Formula	Case	Functional	Remark	Result
bimolecular gas-phase exchange Rh(CH2CHCH2)3 + AlH3 → RhH(CH2CHCH2)2 + AlH2(CH2CHCH2)	-	transition-state theory with Eckart tunneling on PW6B95-D3(BJ)//ωB97X-D3(BJ)	not checked against measurements; one step's saddle wasn't found in DFT; overstated, as the saddle lies below the reactants; the pair may be trapped as a complex	log10 of the bimolecular rate constant in cm³/(molecule·s) at 100 °C (high-pressure limit) -11.8; log10 of the bimolecular rate constant in cm³/(molecule·s) at 200 °C (high-pressure limit) -12.2; log10 of the bimolecular rate constant in cm³/(molecule·s) at 300 °C (high-pressure limit) -12.5; log10 of the bimolecular rate constant in cm³/(molecule·s) at 400 °C (high-pressure limit) -12.7
F substituting for one Cu atom at a depth of 1.2 Å in Cu(110)	structural relaxation displaces fluorine from the site	BEEF-vdW on rescaled rev-vdW-DF2 geometries	the same calculation in rev-vdW-DF2 missed its lab check on pure metals	E_sub (F from HF(g) − ½H2(g), Cu to Cu(s)) 0.21 eV; energy change on moving the impurity to this site from an equivalent site 3.7 Å below the surface -1.49 eV
cation-codoped polar orthorhombic ZrO2 containing Ca (3.12% of cation sites) and Mo (3.12% of cation sites)	unstressed, disorder represented by a single Zr30CaMoO64 quasirandom cell	r²SCAN+rVV10	-	average Bader charge of Ca 1.58 e; average Bader charge of Zr 2.69 e; average Bader charge of Mo 2.85 e; average Bader charge of O -1.33 e
amorphous Si3N4 with 4.3 NH2 and 4.3 NH per nm²	reaction Ru(tmm)(CO)3 → Ru(tmm)(CO)2* + CO (Ru(tmm)(CO)3 = tricarbonyl(trimethylenemethane)ruthenium) at a full inhibitor layer of 2,2,6,6-tetramethyl-3,5-heptanedione (enol) (bound by Hthd + NH2* → C11H19O2* + NH3; 1.7 per nm²), 1.16 nm² cell, gas at 10 Pa	transition-state theory on HSE06-D3(BJ)//r²SCAN+rVV10	not checked against measurements; from a constrained structure, not a true saddle; its edge-sharing tetrahedra may be unusually reactive; one patch of a glass that a learned potential made; the slab has a lower form; with estimated vibrations	log10 k_fwd (k_fwd in s⁻¹, adsorbed reactant) at 250 °C -37.2